La2Cd3Sn3 in Pmmm by DFT (r2SCAN) => resistivity times mean free path along worst axis 16.6 ×10⁻¹⁶ Ω m²
IrSc$_2$ in No. 227 by DFT (r2SCAN) => colour CIELAB (L*) 79, colour CIELAB (a*) -4, colour CIELAB (b*) 3, colour CIELAB (C*) 4
Hg$_3$TeCl$_4$ in No. 61 by r²SCAN+rVV10 => electrons per atom (filled shells, Hg 5d) 9.9, band centre from the valence band top (filled shells, Hg 5d) -5.53 eV, electrons per atom (filled shells, Te 5s) 1.9, band centre from the valence band top (filled shells, Te 5s) -10.46 eV, electrons per atom (filled shells, Te 5p) 4.3, band centre from the valence band top (filled shells, Te 5p) -1.76 eV
ZrTe$_2$Br$_5$ in No. 12 by DFT (r2SCAN) => r2SCAN gap without the coupling 1.05 eV